Computed values

Calculations on one impact of a neutral 6.8 eV Xe atom on clean Pt(111) (incidence angle 30° from the surface normal, impact parameters 1.34 and 1.09 Å to two top-layer Pt atoms, slab at 0 K, depth measured from the topmost host atom, positive inward) with r2SCAN molecular dynamics (remark: one trajectory, not a mean) yield a slab kinetic energy at 1.3 fs of 0.00 eV, a slab kinetic energy at 24 fs of 0.00 eV, a slab kinetic energy at 44.4 fs of 0.00 eV, a slab kinetic energy at 64.9 fs of 0.00 eV, a slab kinetic energy at 87.4 fs of 0.34 eV and a slab kinetic energy at 93 fs of 0.77 eV.

Calculations on the aqueous oxidation of the Si-Si bond of SiF3-Si(SiH3)3 (a cluster model of silicon) by HO2⁻ (3 further explicit waters, etchant at 1 mol/L, multistep oxidation) with ωB97M-V/SMD//B3LYP-D4 (remark: this method missed its lab check; the change with temperature is unreliable) yield a Gibbs free energy barrier at 80 °C (largest rise from the reactants or any preceding minimum) of 35.3 kJ/mol and a log₁₀(k$_{TST}$/s⁻¹) per bond (80 °C, [etchant] = 1 M) of 7.6.

With DFT (PBEsol), we obtain for the amorphous phase of Al$_3$Ni (melt-and-quench method) (remark: not fully relaxed; a learned potential made the glass) a typical distance from each Ni atom to its closest Ni neighbor of 2.70 Å, a typical Ni–Al distance (closest Al to each Ni) of 2.37 Å and a typical distance from each Al atom to its closest Al neighbor of 2.66 Å.

With r2SCAN ΔSCF, we obtain for an O atom (bonded to 2 Hf at 1.96 to 1.97 Å with an angle of 132°; 0.8 Å from the defect's centre; 2.8 Å into the amorphous HfO2 from the electrode's outer plane) at an O vacancy (2.1 Å into the amorphous HfO2 from the electrode's outer plane) in a stack of amorphous HfO$_2$ capacitor with TiN(001) electrodes and 5.2 excess O atoms per nm² (remark: atoms' shifts narrowly missed their lab check; one small model of the interface; the stack has a lower, rebuilt form; includes a wider rearrangement of the stack; atoms move off their sites; the shift's zero is unsure by a few tenths of an eV) an O 1s XPS peak shift toward higher binding energy relative to the mean line of defect-free a-HfO$_2$ at 3–5.5 Å from the metal of -0.30 eV.

With a mean-field microkinetic model on RPBE//rev-vdW-DF2 (worse than guessing on published processes), we obtain for the Ru(tmm)(CO)$_3$/HCOOH thermal ALD process for Ru on Ru(10$\bar{1}$1) (doses: 10 Pa for 2 s then 100 Pa for 10 s, with 5 s purges, tmm: trimethylenemethane) (remark: this model missed its lab check; the model has no sink for the precursor's carbon, so any that stays limits growth; no growth of Ru, with solid C favoured; that may be false, as this functional puts deposition too far uphill) a net Ru GPC at 100 °C of 0.00 atoms/nm², a net Ru GPC at 300 °C of 0.00 atoms/nm² and a net Ru GPC at 400 °C of 0.078 atoms/nm².

With scalar-relativistic PBE0, we obtain for an isolated neutral Sn–Cs atom pair (state: lowest found, energy reference: free atoms) (remark: not checked against measurements) an interaction energy at a separation of 0.8 Å of 775.9 eV, an interaction energy at a separation of 0.9 Å of 494.5 eV, an interaction energy at a separation of 1 Å of 317.8 eV, an interaction energy at a separation of 1.1 Å of 208.9 eV, an interaction energy at a separation of 1.2 Å of 141.2 eV and an interaction energy at a separation of 1.3 Å of 97.71 eV.

Calculations on the reaction MoHCp2* → MoH(Cp)* + (Cp)* on Si-terminated Mo3Si(110) with optB88-vdW//rev-vdW-DF2 (remark: the same calculation in rev-vdW-DF2 missed its lab check) yield an intrinsic activation energy of the surface step, from the adsorbed reactant of 0.23 eV.

Calculations on O in place of one Si atom 1.4 Å below the Si-terminated NiSi2(111) surface (O relaxes off the site) with rev-vdW-DF2 (remark: this method missed its lab check on pure metals; metastable, as the impurity lies lower away from the site) yield an O_Si defect formation energy with chemical potentials from gas-phase H$_2$O minus H$_2$ for O and the elemental solid for Si of 1.66 eV and an E$_{seg}$ (vs. equivalent site 4.6 Å deep, negative when this site is preferred) of 0.12 eV.

With PW6B95-D3(BJ)//ωB97X-D3(BJ), we obtain for the reactant complex of the gas-phase abstraction Ir(acac)(CO)2 + Cl → Ir(CH3C(O)CHC(CH2)O)(CO)2 + HCl (doublet; acac: acetylacetonate) (remark: not checked against measurements) a H(298 K) − ΣH(free reactants, 298 K) of -155.0 kJ/mol.

Calculations on the magnesium interstitial (Mg$_{\mathrm{i}}$) in monoclinic arsenic telluride with r2SCAN+rVV10 (remark: the guest may have taken a host atom's site) yield a nearest-neighbor Mg-As distance (charge state 0) of 2.56 Å.

With HSE06 on r2SCAN geometries, we obtain for an In atom (bonded to 6 O at 2.12 to 2.34 Å) in amorphous InGaZnO4 (defect-free, quenched sample 8) (remark: such values missed their lab check, which had only other elements; a learned potential made the glass) a ¹¹⁵In NQCC (C_Q) of 148 MHz.

Calculations on interstitial Au in Si2ON2 (Cmc21) with r2SCAN with HSE06 band edges (remark: a lower state may be missing; spin-orbit coupling matters here, and is left out; less sure for a partly filled d or f shell; the carriers may be the host's own; the host's gap may be too narrow) yield a (+/0) level relative to the valence band maximum of 3.60 eV, a (+/0) level's depth below the conduction band minimum of 3.02 eV, a (0/-) level relative to the valence band maximum of 3.99 eV and a (0/-) level's depth below the conduction band minimum of 2.63 eV.

Calculations on inward diffusion of H at the Al/Ir-terminated IrAl(110) surface (the most weakly bound atom of an adsorbed layer of 9.8 H atoms/nm² (5 per cell), with the others left on the surface, from its most stable site up to 2.15 Å deep to that 2.15 to 4.3 Å deep, no tunneling) with r2SCAN+rVV10 + harmonic transition-state theory on rescaled rev-vdW-DF2 geometries and vibrations (remark: not checked against measurements) yield a decadic logarithm of the 200 °C rate coefficient in s⁻¹ of 4.4, a decadic logarithm of the 300 °C rate coefficient in s⁻¹ of 6.0 and a decadic logarithm of the 400 °C rate coefficient in s⁻¹ of 7.0.

With hybrid DFT (HSE06), we obtain for a carbon-for-nitrogen substitution (CN) in aluminum nitride (AlN) (charge 0, spin 1/2, about Cs symmetry, nucleus: Al with 3 N at 1.89 Å and 1 C at 1.93 Å, 1.93 Å from the atom with the most spin) (remark: the isotropic part lacks core polarization) a ²⁷Al principal hyperfine constant A$_{ii}$ (smallest in magnitude) of -21.0 MHz, an aluminum-27 A-tensor principal value ranked second by magnitude of -24.0 MHz and a principal ²⁷Al hyperfine coupling of largest magnitude of -24.1 MHz.

Calculations on the reaction [C4H9O3P]H* + MoO2Cl2 → [C4H9O3P]MoO2Cl* + HCl at a full inhibitor layer of butylphosphonic acid (bound by BuPO3H2 + OH* → PC4H10O3* + H2O; 3.4 per nm²) on amorphous SiO$_2$ with 4.1 OH/nm² (10 Pa gas pressure, 1.45 nm² cell) with transition-state theory on r2SCAN+rVV10 (remark: not checked against measurements; a chelated product may be lower; one patch of a glass that a learned potential made; the slab has a lower form; with estimated vibrations) yield a log10 of the reverse rate constant in s⁻¹ at 400 °C of 12.2.

Calculations on Al-doped wurtzite Ga$_{0.75}$Sc$_{0.25}$N with Al on 25% of cation sites (fully relaxed, single Ga$_{24}$Sc$_{12}$Al$_{12}$N$_{48}$ SQS) with DFT (r2SCAN) (remark: not checked against measurements) yield an open-circuit LA velocity along c, v$_L$^D of 7.86 km s⁻¹.

Calculations on a defect pair of substitutional gallium and substitutional gallium (GaSi–GaSi) in silicon (Si) (charge -1, spin 1/2, about D3d symmetry, nucleus: Si with 4 Si at 2.34 to 2.36 Å, 3.88 Å from the atom with the most spin, mean of 12 alike) with r2SCAN on HSE06 geometries yield a spin density integrated over the atom's Voronoi cell of 0.001 electrons.

With ωB97M-V/C-PCM//B3LYP-D4, we obtain for HF$_2$⁻-induced splitting of Si(OSiH$_3$)$_3$-OSiH$_3$ (SiO$_2$ model cluster) at its Si–O bond under aqueous conditions (explicit solvation by 3 further H2O, 1 mol dm⁻³ etchant, by an associative mechanism) (remark: this method missed its lab check) a free energy of the pre-reaction complex with respect to the isolated reactants at 25 °C of 42.1 kJ/mol, a ΔG$_{TS1}$ relative to the sum of the isolated reactants (Si–F bond making, T = 25 °C) of 59.4 kJ/mol, a free energy of intermediate 1 (adduct) at 25 °C with respect to the separated reactants of 39.3 kJ/mol, a ΔG(IM2) relative to isolated reactants (adduct, T = 25 °C) of 48.2 kJ/mol, a G(TS3, Si-O breaking) − ΣG(isolated reactants) at 25 °C of 64.4 kJ/mol and a Gibbs free energy of the product complex relative to the separated reactants at 25 °C of 21.1 kJ/mol.

With scalar-relativistic r2SCAN, we obtain for an isolated neutral Al–Te atom pair (lowest electronic state found, unrestricted calculation) a ⟨S²⟩(R = 0.2 Å) of 0.75, a ⟨S²⟩(R = 0.25 Å) of 0.75, a ⟨S²⟩(R = 0.3 Å) of 0.75, a ⟨S²⟩(R = 0.35 Å) of 0.75, a ⟨S²⟩(R = 0.4 Å) of 3.76 and a ⟨S²⟩(R = 0.45 Å) of 3.76.

With ωB97M-V//ωB97X-D3(BJ), we obtain for the gas-phase ion-pair formation e⁻ + GaH2F → GaHF⁺ + H⁻ + e⁻ (remark: not checked against measurements) a thermodynamic threshold (T = 0 K) of 10.46 eV.

Calculations on the reactant complex of the gas-phase reaction Si(CH3)3(N(CH3)2) + SiF(OH)(OSiH3)2 → Si(CH3)3(OSiF(OSiH3)2) + HN(CH3)2 (singlet; second reactant: a molecular model of a silanol beside a fluoride; surface modeled: silica) with ωB97X-D3(BJ) yield a molar entropy at 298 K and 1 bar referenced to the isolated reactants of -205.3 J/(mol K) and a q$_{Hirshfeld}$ (first reactant fragment) of 0.18 e.

With r2SCAN ΔSCF on HSE06 geometries, we obtain for an O atom (bonded to 2 Si at 1.61 to 1.62 Å with an angle of 161°; 2.6 Å from the defect's centre; 1.2 Å into the amorphous Si4O5N2 from the interface) at interstitial O (charge 0; 0.9 Å into the Si from the interface) in a stack of Si$_4$O$_5$N$_2$-covered Si(001) (remark: atoms' shifts narrowly missed their lab check; one small model of the interface) an O 1s core-level shift (CLS) referenced to the same atom in the defect-free cell of 0.11 eV.

With ωB97M(2)//PBE0-D3(BJ), we obtain for the gas-phase reaction Ge(NEt2)2 → Ge(NEt2) + NEt2 (remark: not checked against measurements) a ΔH$_{diss}$(298 K) of the bond of 284.8 kJ/mol.

With HSE06 (partly with r2SCAN force constants) + T-matrix and Boltzmann transport, we obtain for S on C's site in 4H-SiC (P63mc) (4H polytype, hexagonal (h) C site, neutral, 1e20 defects/cm³, averaged over directions) (remark: the same calculation in r2SCAN missed its lab check; from a small supercell, whose images affect the defect strongly) a k$_L$ (T = 200 K) of 469 W/(m K), a k$_L$ (T = 400 K) of 182 W/(m K) and a k$_L$ (T = 600 K) of 118 W/(m K).

With ωB97X-D3(BJ), we obtain for SiH$_2$I$_2$ + Al(CH$_3$)$_3$ → SiHI$_2$CH$_3$ + AlH(CH$_3$)$_2$ (gas-phase ligand exchange) a newly formed Si–C bond distance in product 1 of 1.85 Å, a Mayer bond index for the Si-C bond formed in the first product of 1.16, a q$_{Hirshfeld}$(Si) in product 1 of 0.27 e, an Al-H distance (new bond, second product) of 1.59 Å, a MBO of the newly formed Al–H bond in product 2 of 0.94 and a Hirshfeld partial charge q(Al) in the second product of 0.55 e.

Calculations on CH3CC adsorbed on Ru/Si-terminated CsCl-type RuSi(110) with r2SCAN+rVV10//rev-vdW-DF2 (remark: the same calculation in rev-vdW-DF2 missed its lab check) yield a formation energy relative to CH$_4$(g) and H$_2$(g) of 3.91 eV.

With DFT (r2SCAN), we obtain for Ca-Hf co-doped wurtzite AlN with 25% Ca and 25% Hf on the cation sites (cell relaxed to zero stress, single Al$_{24}$Ca$_{12}$Hf$_{12}$N$_{48}$ SQS, all units switched together via the layered hexagonal phase) (remark: the same calculation in r2SCAN+rVV10 missed its lab check; real films switch at far lower fields) a theoretical intrinsic coercivity from the steepest slope of the polarization-reversal path, forward of 13.8 MV/cm and an intrinsic coercive field from the maximum slope of the switching path, backward of 13.0 MV/cm.

With CCSD(T)//ωB97X-D3(BJ), we obtain for the gas-phase electron–CuCl(N$_2$) collision process yielding the Cu(N$_2$)⁺ fragment ion, a neutral Cl atom and 2 free electrons (remark: not checked against measurements) a thermodynamic threshold (T = 0 K) of 11.56 eV.

With PBEsol on r2SCAN+rVV10 geometries, we obtain for a free-standing (110) film of 8 cation layers cut from monoclinic (P21/c) HfO2 (with 3 H2O taken up on each face per 38 Å² cell) (remark: not checked against measurements) an excess energy over the bulk monoclinic (P21/c) polymorph and free H$_2$O molecules at 0 K of -110.5 meV per cation.

With r2SCAN on r2SCAN+rVV10 geometries, we obtain for an M-phase (P21/c) Hf$_{0.5}$Zr$_{0.5}$O$_2$ (001) film with 8 layers of metal ions and vacuum on both sides (layered order with Hf and Zr each on every other plane, no surface passivation) (remark: not checked against measurements) a surface formation energy (mean of both faces) of 1.67 J m⁻², an energy measured from that of the bulk P21/c monoclinic structure of 347.9 meV per cation, a parent-crystal ΔE vs. bulk monoclinic (P21/c) of 0.3 meV per cation and a vacuum-level difference ΔE$_{vac}$ between the two sides (absolute value) of 0.17 eV.

With vdW-DF2, we obtain for Ti(OMe)4 adsorbed on Ir(111), with a quarter layer of O in fcc hollows (2×2) (molecular adsorption, coverage 0.98 nm⁻²) (remark: not checked against measurements; counts from the monomer, though the vapour can be largely dimers; a bond of the surface opens) an adsorption energy (negative if bound) of -1.27 eV.

Calculations on gaseous SnCl4(thf)⁻ (doublet, in loosely held pieces, anion of: tetrachloro(tetrahydrofuran)tin) with ωB97X-D3(BJ) yield a net Hirshfeld charge on the Sn atom of 0.36 e, a min. signed Hirshfeld charge on one Cl atom of -0.35 e, a most positive Cl net atomic charge by Hirshfeld partitioning of -0.28 e, an unpaired spin population on tin from Hirshfeld analysis of 0.42, a minimum Hirshfeld spin population on any Cl atom of 0.07 and a highest chlorine atomic spin population (Hirshfeld) of 0.22.